Simulation summary

At the SevenNet-l3i5 (machine-learned potential) level, BaNCOCl (space group P2₁/m) shows a shear modulus (Hill average) of 13.61 GPa, a Young's modulus (Hill average) of 35.39 GPa, a Poisson's ratio (Hill average) of 0.300, a longitudinal speed of sound in a polycrystal of 3.680 km/s, a transverse speed of sound in a polycrystal of 1.966 km/s and an elastic Debye temperature of 239.8 K.